Task: estimate the r²SCAN result for N_O in low-density a-InGaZnO₄ (5.53 g/cm³) (O site, original bond lengths 1.85 Å (Ga), 1.87 Å (Zn), 1.97 Å (Zn)) (remark: a learned potential made the glass; not checked against measurements, and a related check on crystals missed; one site in one model; in a larger cell the conduction band may take its electrons).
Answer: O vacancy filling energy relative to ½N₂ (q = 0 empty, q = -1 filled, EF at the CBM, negative if exothermic) 1.15 eV and O vacancy filling energy relative to ½N₂ (q = +2 empty, q = -1 filled, EF at the CBM, negative if exothermic) 1.98 eV

Task: estimate the ωB97M-V//r²SCAN+rVV10 result for tris(acetylacetonato)iridium adsorbed on a full inhibitor layer of (dimethylamino)trimethylsilane (bound by SiMe3(NMe2) + H* → SiC3H9* + C2H7N; 2.8 per nm²), less one molecule per cell, on a-SiO₂ (4.1 OH/nm²) (surface cell area 1.45 nm²) (remark: not checked against measurements; one patch of a glass that a learned potential made; the slab has a lower form).
Answer: E_ads of the molecule (negative = bound) -0.93 eV